Cu(111) (clean surface), inhibitor layer of 1,2-ethanedithiol (bound by ethanedithiol → C2H5S2* + ½ H2), 1.48 nm² cell; optB88-vdW//r2SCAN+rVV10 (remark: r2SCAN+rVV10 missed its lab check on layers' densities and losses); reaction energy per added molecule (from 4 to 4.7 per nm²) -1.43 eV; reaction energy per added molecule (from 4.7 to 5.4 per nm²) -1.04 eV; reaction energy per added molecule (from 5.4 to 6.1 per nm²) -1.43 eV; reaction energy per added molecule (from 6.1 to 6.7 per nm²) 1.03 eV
a-In₂O₃, O atom (bonded to 3 In; 3.03 Å from the defect) (the higher in coupling of 2 such) at an O vacancy (charge 0; the missing O was bonded to 4 In; nearest metals In at 1.6 Å, In at 1.8 Å, In at 2.2 Å, In at 2.5 Å and In at 3.6 Å); r2SCAN (remark: such values missed their lab check; a learned potential made the glass); quadrupole coupling C_Q of ¹⁷O 3.86 MHz; field-gradient asymmetry η 0.46
aqueous cleavage of the Sb-O bond of Sb(OH)2-OSb(OH)2 (a cluster model of the native oxide of a III-V compound of Sb) by H2O2 (keeping its O-O bond), 3 further explicit waters, etchant at 1 mol/L, associative path; LC-ωPBE-D3(BJ)/SMD//B3LYP-D4 (remark: this method missed its lab check); Gibbs energy barrier at 25 °C (largest rise from the reactants or any minimum reached first) 74.2 kJ/mol; log10 of the Eyring rate per bond in s⁻¹ (25 °C, 1 mol/L of etchant) -0.2
a-InGaZnO₄, In atom (bonded to 4 O at 2.02 to 2.18 Å), defect-free, quenched sample 4; r2SCAN with semicore states (remark: such values missed their lab check, which had only other elements; a learned potential made the glass); quadrupole coupling C_Q of ¹¹⁵In -161 MHz
amorphous In-Zn-O with In:Zn = 5:1, O atom (bonded to 3 In and 1 Zn; 3.88 Å from the defect) at interstitial H (charge +1; as a hydroxyl; nearest metals In at 2.6 Å, In at 2.7 Å, In at 2.9 Å, In at 3.0 Å and In at 3.2 Å); HSE06 on r2SCAN geometries (remark: such values missed their lab check; a learned potential made the glass); quadrupole coupling C_Q of ¹⁷O -3.63 MHz
aqueous cleavage of the Si-H bond of Si(AsH2)(SiH3)(OH)-H (a cluster model of silicon with arsenic) by OH⁻, 3 further explicit waters, etchant at 1 mol/L, associative path; PBE0-D3(BJ)/SMD//B3LYP-D4 (remark: this method missed its lab check; in ωB97M-V/SMD it lies below a neighboring minimum, so is no barrier from that side); Gibbs energy of the third transition state relative to the separated reactants (H transfer, 25 °C) 16.6 kJ/mol
cation–anion codoped Pca2₁ HfO₂ (Al on 12.5% of cation sites, F on 6.25% of anion sites), stress-free, one quasi-random Hf28Al4O60F4 cell, lowest unconstrained path found for polarization reversal in 32 formula units; LDA (remark: not checked against measurements; a more distorted form of the stress-free polar phase is lower); switching barrier 38.6 meV per formula unit
AlN, Be–vacancy complex (Be(Al)–V(Al)), net spin 1 μB at charge +1 and 0 μB at charge 0, in a metastable form at charge +1; HSE06 (remark: the same atoms are lower as another defect; may be a broken-symmetry spin state; the spin is unsure); transition level above valence band (+1/0) 0.54 eV; transition level below conduction band (+1/0) 5.05 eV